DFT results

| Crystal | Space group | Functional | Voigt–Reuss–Hill shear modulus [GPa] | Hill-averaged Young's modulus [GPa] | Single-crystal elastic constant C11 [GPa] | Single-crystal elastic constant C12 [GPa] | Single-crystal elastic constant C13 [GPa] | Single-crystal elastic constant C33 [GPa] |
|---|---|---|---|---|---|---|---|---|
| ordered In0.2Ga0.8N | #160 | SevenNet-0 (machine-learned potential) | 73.53 | 191.9 | 278.2 | 111.9 | 93.70 | 324.6 |